Calculated properties

When the Pt-Cu-Al compound Pt$_{4}$Cu$_{3}$Al in I4/mmm, tetragonal is calculated with PET-OMAD-S (machine-learned potential), the formation enthalpy is -0.44 eV/atom.

We ran r2SCAN+rVV10 on PbSn2Se3 in Immm and found that its formation enthalpy is -0.51 eV/atom.

When InLi₂RbF₆ in R3̄ is calculated with SevenNet-0 (machine-learned potential), the formation enthalpy is -2.75 eV/atom.

When Mg2SiO4 in P-3m1 is calculated with PBEsol+D3 (remark: doubtful: it includes the strain energy of another functional's geometry), the formation enthalpy is -2.86 eV/atom. Measurements on Mg2SiO4 (forsterite, Pnma) find a formation enthalpy of -2176.9 kJ/mol, or -3.2232 eV/atom (298 K).

When ordered IrNiGe$_{0.5}$Si$_{0.5}$ in P4mm, tetragonal is calculated with r2SCAN-L, the formation enthalpy is -0.28 eV/atom.

When In$_{2}$AlPN$_{4}$ in Pm, monoclinic is calculated with LDA (remark: doubtful: it includes the strain energy of another functional's geometry), the formation enthalpy is -0.72 eV/atom.

We ran PBEsol on the Fe-Pd-Au compound Fe$_{2}$Pd$_{3}$Au in P4/mmm, tetragonal (moments aligned ferromagnetically) and found that its formation enthalpy is -0.06 eV/atom.

When the tin hafnium bromide SnHfBr$_{6}$ in C2/m, monoclinic is calculated with rev-vdW-DF2, the formation enthalpy is -1.41 eV/atom.

When the Hf-Cr-In compound HfCr$_{2}$In in P4/mmm, tetragonal is calculated with SCAN (remark: not the ground state), the formation enthalpy is 0.05 eV/atom.

When the gold zinc tin sulfide Au$_{2}$ZnSnS$_{4}$ in I-42m, tetragonal is calculated with PBEsol, the formation enthalpy is -0.25 eV/atom.

We ran r2SCAN+SOC on the U-W compound U$_{2}$W in I4/mmm, tetragonal (remark: doubtful: it includes the strain energy of another functional's geometry) and found that its formation enthalpy is 0.22 eV/atom.

We ran SevenNet-0+D3(BJ) (machine-learned potential) on C22H15Br2O6P in P1 and found that its formation enthalpy is -0.32 eV/atom.

When Ta$_{2}$Nb$_{2}$SiC$_{2}$ in R3m, rhombohedral is calculated with vdW-DF3-opt1 (remark: doubtful: it includes the strain energy of another functional's geometry), the formation enthalpy is -0.47 eV/atom.

We ran SevenNet-l3i5 (machine-learned potential) on V5W3 in P4/mmm and found that its formation enthalpy is -0.12 eV/atom.

We ran SCAN on the hafnium iron nickel silicide HfFeNiSi$_{2}$ in Cccm, orthorhombic (remark: doubtful: it includes the strain energy of another functional's geometry) and found that its formation enthalpy is -0.66 eV/atom.

When the Ba-Mg-La-Ni compound BaMg$_{2}$LaNi in P4/mmm, tetragonal is calculated with HSE06 (remark: doubtful: it includes the strain energy of another functional's geometry), the formation enthalpy is -0.15 eV/atom.

We ran HSE06 on the calcium cobalt phosphide Ca$_{2}$Co$_{3}$P in R-3m, rhombohedral (remark: doubtful: it includes the strain energy of another functional's geometry) and found that its formation enthalpy is -0.09 eV/atom.

When the strontium calcium silver nitride SrCaAgN in Cmcm, orthorhombic is calculated with PBEsol, the formation enthalpy is -0.59 eV/atom.

We ran r²SCAN on AgCu in R-3m and found that its formation enthalpy is 0.14 eV/atom.

When Ag2HgSiS3Te in Cm is calculated with r²SCAN, the formation enthalpy is -0.34 eV/atom.

We ran r2SCAN+D3(BJ) on Cu2TeI6 in R-3 and found that its formation enthalpy is -0.37 eV/atom.

When KAsTe$_{3}$ in Immm, orthorhombic is calculated with MACE-MPA-0 (machine-learned potential) (remark: doubtful: it relaxed to a cell whose proportions differ from the given one's by over 8%), the formation enthalpy is -0.30 eV/atom.

We ran r²SCAN on the lutetium aluminum niobium oxide Lu$_{2}$AlNbO$_{7}$ in Cm, monoclinic and found that its formation enthalpy is -3.48 eV/atom.

When the Fe-Co-Pb compound FeCoPb in P6$_{3}$/mmc, hexagonal is calculated with PET-OMat-S (machine-learned potential), the formation enthalpy is 0.49 eV/atom.

We ran r²SCAN on Ba2PdLi3Ga4 in P-4m2 and found that its formation enthalpy is -0.36 eV/atom.

We ran SCAN on Zr2Pt6B in Fm-3m (remark: doubtful: it includes the strain energy of another functional's geometry) and found that its formation enthalpy is -0.89 eV/atom.

When the palladium iron boride PdFe$_{5}$B$_{2}$ in Immm, orthorhombic is calculated with RPA@PBEsol (remark: doubtful: it includes the strain energy of another functional's geometry), the formation enthalpy is -0.07 eV/atom.

When the Ta-Au compound TaAu$_{2}$ in Immm, orthorhombic is calculated with vdW-DF3-opt1, the formation enthalpy is -0.11 eV/atom.

When the titanium molybdenum germanide TiMo$_{2}$Ge$_{2}$ in P4/mbm, tetragonal is calculated with r²SCAN, the formation enthalpy is -0.21 eV/atom.

When TiSn3S8 in R-3m is calculated with MACE-MPA-0 (machine-learned potential), the formation enthalpy is -0.59 eV/atom.

When InVO4 in I41/a is calculated with HSE06, the formation enthalpy is -2.08 eV/atom.

When the barium strontium titanium oxide Ba$_{2}$SrTi$_{3}$O$_{9}$ in Pm, monoclinic is calculated with SCAN (remark: doubtful: it includes the strain energy of another functional's geometry), the formation enthalpy is -3.50 eV/atom.